Calculated properties

Crystal, Space group, Theory, Remark, Result, expt.
CsNbN₂ (cesium niobium nitride), Fd3̄m, r²SCAN, -, field gradient Vzz (Cs) 0.00 ×10²¹ V/m²; field gradient Vzz (Nb) 0.00 ×10²¹ V/m²; field gradient Vzz (N) -2.24 ×10²¹ V/m²; field gradient's asymmetry (N) 0.00; quadrupole coupling size (N) 1.11 MHz; highest NQR line (N) 0.830 MHz, -
Ti₃Ni₂Al₃ intermetallic, P6̄2m, r²SCAN, -, theoretical band gap 0.00 eV, -
LiCeAgSe₃ (lithium cerium silver selenide), P2₁/m, r²SCAN shifted to the HSE06 gap, -, theoretical onset above band gap 0.03 eV; onset of direct absorption at 10 per μm 1.26 eV; direct absorption at 589 nm 43 per μm; efficiency of an ideal solar cell 0.5 μm thick by direct absorption 25.4 %, -
Ba4SiAs4, P42/nmc, HSE, -, theoretical least direct gap 0.95 eV; theoretical band gap with spin-orbit coupling 0.82 eV, -
GaCrNbO₆ (gallium chromium niobium oxide), P4₂nm, HSE, -, sizes of the largest moments within atomic spheres (Cr) 1.73 μB, -
Sr₂ZrIr₄Ge₃ (strontium zirconium iridium germanide), P4̄m2, r²SCAN, -, unscreened plasma energy of free electrons 3.02 eV; least unscreened plasma energy over polarisations 2.16 eV; lowest plasmon 14.97 eV; sunlight absorbed by an opaque piece 52 %; daylight through a 10 nm film 35 %; width of hyperbolic range 0.00 eV, -
LiCu2BP2O8(OH)2, C2/c, r²SCAN, -, shear modulus 48.0 GPa; Young's modulus 116 GPa; Poisson ratio 0.21; density 3.52 g/cm³; hydrostatic bulk modulus 62.4 GPa; universal anisotropy index 0.59, "LiCu2BP2O8(OH)2 (monoclinic): density 3.528 g/cm³ (single crystal, X-ray density)"
Sr₂AlUO₆ (strontium aluminum uranium oxide), Fm3̄m, r²SCAN+U, -, "electrons per atom (filled shells, O 2p) 4.9; band centre from the valence band top (filled shells, O 2p) -3.11 eV", -
Na₆CoS₄ (sodium cobalt sulfide), P6₃mc, r²SCAN, -, mean spins with what they induce (Co) 3 μB, -
Ga₃CuAs₂Se₂, P4̄m2, r²SCAN shifted to the HSE06 gap, -, refractive index at 589 nm (across c) 3.31; refractive index at 589 nm (along c) 3.55, -
LiCeBr₅ (lithium cerium bromide), C2/c, r²SCAN+rVV10 shifted to the HSE06 gap, -, refractive index at 589 nm (at 55° from a) 2.19; refractive index at 589 nm (along b) 2.27; refractive index at 589 nm (at 28° from c) 2.31, -
Ca₅MgCu₂ intermetallic, Immm, r²SCAN, "metallic, and in good metals electrons carry most of the heat", bulk over shear modulus 2.44; longitudinal sound speed 4.08 km/s; transverse sound speed 2.10 km/s; mean sound speed 2.35 km/s; Debye temperature 223 K; minimum lattice thermal conductivity 0.47 W/(m K), -
CsBaPS4, Pnma, r²SCAN+rVV10, -, hole mass (along b) 0.63 m_e; hole mass (along a) 1.7 m_e; hole mass (along c) 17 m_e, -
Li₃NdTb₂Se₆ (lithium neodymium terbium selenide), C2/m, r²SCAN, -, formation energy -1.95 eV per atom, -
KSc₅S₈ (potassium scandium sulfide), C2/m, r²SCAN, -, volume 22.6 Å³ per atom, -
Ba₂Pd₂Ga intermetallic, Fdd2, r²SCAN, -, mean Bader basin volume (Ba) 28.1 Å³; mean Bader basin volume (Pd) 26.7 Å³; mean Bader basin volume (Ga) 24.2 Å³, -
SrRh intermetallic, Pnma, r²SCAN, -, volume 27.4 Å³ per atom, -
Sr₂MgZrS₅ (strontium magnesium zirconium sulfide), Cmc2₁, r²SCAN, -, gap slope with pressure -89.2 meV/GPa; theoretical gap slope with log volume 3.30 eV; theoretical least direct gap slope with log volume 2.93 eV; hydrostatic bulk modulus 37.0 GPa, -
ScRh2Ga3, Cmcm, r²SCAN, -, permittivity at 633 nm (ε1) -5.3; permittivity at 633 nm (ε2) 15, -
CuYPO, P4/nmm, r²SCAN, -, mean Bader charge (Y) 2.14 e; mean Bader charge (Cu) 0.25 e; mean Bader charge (P) -0.98 e; mean Bader charge (O) -1.41 e, -
Ca₂B₈O₁₅H₂, P1̄, r²SCAN, -, energy above hull 0.0 meV/atom; cohesive energy 6.36 eV/atom; density 2.58 g/cm³, -
CoIrAl₂ intermetallic, P4/mmm, r²SCAN, -, mean interband ε2 from 800 to 2500 nm 24, -
RhPd₂Bi₄ intermetallic, C2/m, r²SCAN, -, elastic constant (C11) 134 GPa; elastic constant (C12) 62.2 GPa; elastic constant (C13) 49.2 GPa; elastic constant (C22) 119 GPa; elastic constant (C23) 75.7 GPa; elastic constant (C33) 122 GPa, -
Ba2TiSe4, P21/m, r²SCAN+rVV10, -, distance to the next valence band 0.01 eV, -